DFT results

KBiHf₂O₆ (space group Amm2), 15 GPa
functional: B3LYP
calculated E_gap: 5.63 eV

Cd₇Ge (space group P4/mmm)
functional: r2SCAN meta-GGA
mass density: 8.275 g/cc
mean distance to the closest neighbouring atom: 3.114 Å
unit-cell parameter a: 4.403 Å
c: 8.896 Å
mean Ge-site bond distance (CN = 12): 3.120 Å

PZT 50/50 (space group Amm2)
functional: GGA-PBEsol
cell volume per atom: 13.5 Å^3/atom

Ta₂W₂MoN₅ (space group P3m1), +2.4% isotropic strain within the (0001) plane
functional: TPSS
remark: doubtful: the k-mesh, or the interpolation on it, may be too coarse
density of states within about 0.2 eV of the Fermi energy: 0.417 states/eV per atom

W₃MoS₇Se (space group P3m1), -1% uniaxial strain parallel to [11̄00]
functional: GFN1-xTB (tight binding)
remark: doubtful
conduction-band effective mass: 1.22 m_0

CaMg₂Sb₂ (space group P3̄m1)
functional: GGA-PBE
calculated lowest direct bandgap: 1.411 eV

MoSSe, sheet, -1% biaxial strain in its plane
functional: PBE0@PBE
calculated lowest direct bandgap: 3.023 eV

SrSc₂TiO₆ (space group R32)
functional: GGA-PBEsol
remark: without LO-TO splitting
top zone-centre optical mode: 747 cm⁻¹

NbW₃S₈ (space group Pmm2), -0.5% isotropic strain within the (010) plane
functional: GFN1-xTB (tight binding)
cell volume per atom: 16.8 Å^3/atom

BaSrTa2O6 (space group Amm2)
functional: LAK
remark: doubtful
density of states at the Fermi level: 0.254 states/eV per atom

RuCo₁₁ (space group Pmm2), -3% isotropic strain within the (001) plane
functional: r2SCAN meta-GGA
density of states within about 0.4 eV of the Fermi energy: 0.865 states/eV per atom
spin polarization near the Fermi level: -59.19 %
maximum atom-resolved spin moment: 1.929 Bohr magnetons

Zn2GeSiN4 (space group Pc), -2.4% uniaxial strain along [001]
functional: GGA-PBEsol
unit-cell parameter a: 5.125 Å
cell length b: 6.389 Å
c: 5.210 Å
mass density: 5.598 g/cc
mean distance to the closest neighbouring atom: 1.839 Å
shortest Si–neighbor distance in the first coordination shell: 1.750 Å

NaLaHf₂O₆ (space group I4̄2m), (110) in-plane biaxial strain of +2%, no out-of-plane cell relaxation
functional: GGA-PBE
directionally averaged hole effective mass (harmonic mean): 1.358 m_0
strain energy: 12.55 meV atom⁻¹
mean in-plane stress σ_∥ (positive = tensile): 7.389 GPa

HfTiO4 (space group Pmc21), +1.5% biaxial strain in the (100) plane
functional: AM05
directionally averaged hole effective mass (harmonic mean): 2.836 m_0
strain energy: 4.246 meV atom⁻¹
mean in-plane stress σ_∥ (positive = tensile): 2.827 GPa

LiInO2 (space group I41/amd), -2% uniaxial strain along [001]
functional: PET-OMAD-S (machine-learned potential)
remark: without LO-TO splitting
top zone-centre optical mode: 547 cm⁻¹

aluminum tantalate (space group Cmmm), sheared by +5.4% between the [100] and [001] axes
functional: GGA-PBE
mean distance to the closest neighbouring atom: 1.932 Å
shortest Ta–neighbor distance in the first coordination shell: 1.985 Å
distance from Ta to its farthest first-shell neighbor: 2.001 Å